DFT results

Crystal	Symmetry	System	Functional	Remark	Result	experiment
Sn<sub>2</sub>GeSTe<sub>2</sub>(11-20)	P3m1, No. 156	d<sub>slab</sub> = 6.3 Å	DFT-r2SCAN	-	electron affinity 4.11 eV	-
titanium dioxide-B(1 0 0)	-	d<sub>slab</sub> = 5.9 Å	DFT-PBE	-	ionization energy 7.85 eV	TiO2 (phase not stated): ionisation energy = 7.3 eV
Na<sub>2</sub>HgSn	F-43m, No. 216	-	revPBE+D3(BJ)	-	density of states within about 0.4 eV of the Fermi level 0.183 states/eV per atom	-
ScGa2Al3N6	P1	-	DFT-r2SCAN	-	volume 11.4 Å³ per atom	-
β-manganese monoboride(0 0 1)	-	d<sub>slab</sub> = 8.1 Å	DFT-r2SCAN	doubtful: it includes the strain energy of another functional's geometry	surface energy 3.48 J/m²	-
V<sub>2</sub>WC<sub>3</sub>(10-10)	P-62c, No. 190	d<sub>slab</sub> = 12.8 Å	DFT-r2SCAN	doubtful: it includes the strain energy of another functional's geometry	surface energy 3.03 J/m²	-
PtCu<sub>2</sub>(1 0 0)	I4/mmm, No. 139	d<sub>slab</sub> = 6.9 Å	MACE-MPA-0 (machine-learned potential)	-	surface energy 1.65 J/m²	-
BiSbTe3	R3m	sheet, 2 layers	DFT (LDA)	doubtful	ionization energy 5.08 eV	-
ZrSeTe	P3m1, No. 156	-	DFT (LDA)	-	density of states within about 0.4 eV of the Fermi level 0.268 states/eV per atom	-
MnBi<sub>2</sub>Te<sub>4</sub>	R-3m, No. 166	sheet, thickness of 2 layers	CHGNet 0.3.0+D3(BJ) (machine-learned potential)	-	cleavage energy 0.34 J/m²	-
CrGe<sub>2</sub>S<sub>3</sub>	Immm, No. 71	-	DFT-PBEsol	-	formation energy -0.29 eV per atom	-
AuCuSn2	P-6m2	(11-20) surface, 4.2 Å film	DFT-r2SCAN	doubtful: it includes the strain energy of another functional's geometry	surface energy 0.73 J/m²	-
Al<sub>2</sub>NP(11-20)	P3m1, No. 156	d<sub>slab</sub> = 7.0 Å	DFT (LDA)	-	electron affinity 3.83 eV	-
AlGa<sub>2</sub>As<sub>2</sub>Sb	P1, No. 1	-	AM05	-	hole mass (harmonic mean over directions) 0.094 m_e; energy of mixing from Ga3As2Sb and Al3As2Sb in the Imm2 structure 5.058 meV/atom	-
Ti<sub>3</sub>Co<sub>3</sub>Ge<sub>2</sub>Si	P3, No. 143	Co<sub>Ge</sub><sup>0</sup> defect (next to 3 Co and 6 Ti), 27-atom supercell	DFT-PBEsol	doubtful: the average over energy may be far from the value at the Fermi level itself, and can even change the other way	density of states within about 0.4 eV of the Fermi level 0.798 states/eV per atom	-
TaNbSSe3	P3m1	Cl substituting for Se (site 2 of 6), 1 in 18	MACE-MPA-0 (machine-learned potential)	doubtful: it includes the strain energy of another functional's geometry	substitution energy -0.69 eV	-
chalcopyrite copper aluminum ditelluride(1 1 0)	-	d<sub>slab</sub> = 4.2 Å	DFT-PBEsol	-	mean distance to the nearest neighbour 2.542 Å; distance between the film's outermost nuclei 3.052 Å; shortest distance between two atoms 2.489 Å	-
β-Si3N4	P63/m	(0001) surface, 4.4 Å film	PBE0@PBE	-	electron affinity 3.72 eV	Si3N4 (amorphous): electron affinity = 2 eV
B20 MnSi	P213	(001) surface, 6.8 Å film	DFT-PBEsol	-	work function 4.35 eV	-
delta′-niobium nitride(10-10)	P6<sub>3</sub>/mmc, No. 194	d<sub>slab</sub> = 10.2 Å	PET-MAD-S 1.6 (machine-learned potential)	-	surface energy 2.35 J/m²	-
TaWN<sub>2</sub>(1 0 0)	Imm2, No. 44	d<sub>slab</sub> = 4.3 Å	DFT-r2SCAN	-	surface energy 2.84 J/m²	-
HfTeO<sub>5</sub>	Pnma, No. 62	-	DFT-PBE	doubtful	hole mass (harmonic mean over directions) 2.003 m_e	-
In<sub>4</sub>PbTe<sub>3</sub>	I4/mcm, No. 140	-	DFT-r2SCAN	-	lattice constant a 8.825 Å; lattice constant c 12.90 Å	-
Sc<sub>2</sub>Ge<sub>2</sub>S<sub>5</sub>	P-3m1, No. 164	-	HSE03	-	calculated smallest direct gap 1.237 eV	-
cubic tin telluride(0 0 1)	-	d<sub>slab</sub> = 15.7 Å	DFT-PBEsol	doubtful: the k-points may have missed a band edge, or a crossing of bands	ionization energy 4.14 eV	-
ordered W<sub>0.5</sub>Mo<sub>0.5</sub>Se<sub>2</sub>	P-6m2, No. 187	-	MACE-MPA-0+D3(BJ) (machine-learned potential)	-	elastic constant C44 15.69 GPa; Poisson's ratio (Hill average) 0.244	-
AlGaNAs	P3m1, No. 156	Ge<sub>Al</sub> defect (4-fold site), 25% Ge-doped	DFT-PBE	-	density of states within about 0.4 eV of the Fermi level 0.210 states/eV per atom	-
TaV<sub>2</sub>N<sub>3</sub>	P-6m2, No. 187	O<sub>N</sub> defect (next to 6 V), 8.33% O-doped	DFT (LDA)	-	density of states within about 0.4 eV of the Fermi level 0.160 states/eV per atom	-
Ga<sub>3</sub>AsSb<sub>2</sub>(11-20)	P3m1, No. 156	d<sub>slab</sub> = 4.3 Å	DFT-PBEsol	-	ionization energy 4.88 eV	-
rutile nickel fluoride	P4<sub>2</sub>/mnm, No. 136	O<sub>F</sub> defect, -0.8% biaxial strain in the (001) plane, 1/16 doping	PBE0	-	calculated gap between filled and empty levels 3.296 eV; net spin moment of the cell 1 μB; largest spin moment on one atom 1.800 μB	-
ordered Hf<sub>0.5</sub>Zr<sub>0.5</sub>O<sub>2</sub>	P-4m2, No. 115	-	DFT-PBEsol	-	electron effective mass 0.81 electron masses	-
TiMo<sub>3</sub>S<sub>8</sub>	P-6m2, No. 187	S<sub>i</sub><sup>0</sup> defect, 36-atom supercell	PBE+D3(BJ)	-	largest shift of a host atom 1.557 Å	-